DFT results

With a mean-field microkinetic model on RPBE//rev-vdW-DF2 (worse than guessing on published processes), we obtain for AB-type thermal ALD of Ru on Ru(0001) (A = [RuCl2(CO)3]2, B = NH3) (doses: 10 Pa for 2 s then 100 Pa for 10 s, with 5 s purges) (remark: this model missed its lab check; depends on steps whose barriers are unknown; the model has no sink for the precursor's carbon, so any that stays limits growth; no growth of Ru; that may be false, as this functional puts deposition too far uphill) a net Ru gain per ALD cycle at a substrate temperature of 100 °C of 0.00 atoms/nm² and a net Ru gain per ALD cycle at a substrate temperature of 200 °C of 0.00 atoms/nm².